Calculated properties

- Ni2PdCu3P6 (space group R-3): PET-OMat-S (machine-learned potential) ΔH_f -0.15 eV atom⁻¹
- ScPS (space group P4/nmm): LAK (remark: doubtful: it includes the strain energy of another functional's geometry) ΔH_f -1.45 eV atom⁻¹
- orthorhombic Ag3AuTe2Y4 (space group Imm2): DFT (PBEsol) ΔH_f -0.71 eV atom⁻¹
- tetragonal Ba2F2Se (space group I4/mmm): DFT-LDA ΔH_f -3.45 eV atom⁻¹
- orthorhombic GeLi2Te3 (space group Imm2): r2SCAN meta-GGA ΔH_f -0.60 eV atom⁻¹
- tetragonal CdNi2Pt3 (space group P4/mmm): DFT (PBEsol) ΔH_f -0.13 eV atom⁻¹
- monoclinic ordered Al0.5Ga0.5S (space group Cm): rVV10 ΔH_f -0.87 eV atom⁻¹
- YMgPd6 (space group P4/mmm): SOGGA ΔH_f -0.62 eV atom⁻¹
- orthorhombic InScTe3 (space group Cmc21): rVV10 ΔH_f -0.71 eV atom⁻¹
- tetragonal Ba4Ge4MnZn3 (space group I-42m): MS2 (remark: doubtful: it includes the strain energy of another functional's geometry) ΔH_f -0.47 eV atom⁻¹
- tetragonal BCYZn (space group P4/nmm): HSE06 hybrid DFT ΔH_f -0.33 eV atom⁻¹
- orthorhombic AgCu3La2 (space group Pmm2): DFT (PBEsol) ΔH_f -0.18 eV atom⁻¹
- wurtzite CdSe (space group P63mc): r2SCAN meta-GGA (remark: doubtful: it includes the strain energy of another functional's geometry) ΔH_f -0.75 eV atom⁻¹; vs measured: formation enthalpy = -144.8 kJ/mol (hexagonal, 298 K)
- monoclinic S2Se3TeV3 (space group Cm): r2SCAN+D3(BJ) ΔH_f -0.85 eV atom⁻¹
- monoclinic ordered AgBr0.5I1.25Cl0.25 (space group Cm): rVV10 ΔH_f -0.49 eV atom⁻¹
- rhombohedral AlB3PSb3 (space group R3m): vdW-DF-cx (remark: doubtful: it includes the strain energy of another functional's geometry) ΔH_f 0.37 eV atom⁻¹
- tetragonal Au3CaTi2 (space group P4/mmm): HSE06 hybrid DFT (remark: doubtful) ΔH_f -0.46 eV atom⁻¹
- LiIrGa2 (space group Fm-3m): r2SCAN+rVV10 (remark: doubtful: it includes the strain energy of another functional's geometry) ΔH_f -0.55 eV atom⁻¹
- trigonal C2Ge2Ti3V (space group P3m1): MS1 ΔH_f -0.76 eV atom⁻¹
- LaIrGaN (space group P4/nmm): r2SCAN meta-GGA ΔH_f -0.97 eV atom⁻¹
- tetragonal Al4CaGa3 (space group P4/mmm): r2SCAN meta-GGA ΔH_f -0.20 eV atom⁻¹
- TaMo7 (space group Cmmm): PET-OMAD-S (machine-learned potential) ΔH_f -0.05 eV atom⁻¹
- Au2Ga2Se3Te (space group R3m): rev-vdW-DF2 (remark: doubtful: it includes the strain energy of another functional's geometry) ΔH_f -0.03 eV atom⁻¹
- ScAlO3 (space group P21/m): DFT-LDA ΔH_f -3.62 eV atom⁻¹